Simulation summary

p(2×2) buckled-dimer reconstruction of clean Si(100), band of the antisymmetric deformation of CH3 bonded to Si (mixed with the umbrella of CH3 bonded to N; 6 modes per cell) at the reacting site after the step SiMe3(NMe2) → SiMe3* + NMe2*, 1.2 nm² supercell
functional: rev-vdW-DF2
remark: the product may have lower forms
harmonic freq. (intensity-weighted avg.): 1393 cm^-1

beta-N₄Si₃, carbon substituting for silicon, charge +1, Cs symmetry, local vibrational mode: the highest of 2, mainly a stretch of N-C
functional: PBEsol at r2SCAN's lattice
harmonic vibrational frequency: 1264 cm^-1

amorphous SiO₂ with a surface OH density of 4.1 nm⁻², band of the rock of CH3 bonded to Si (the highest in wavenumber of 3 such; 2 modes per cell) at the reacting site after the step O-H* + SiMe3(NMe2) → O-SiMe2(NMe2)* + CH4, 1.5 nm² supercell
functional: rev-vdW-DF2
remark: such values missed their lab check in r2SCAN+rVV10; one small patch, and a learned potential made the glass; the product may have lower forms
harmonic freq. (intensity-weighted avg.): 820 cm^-1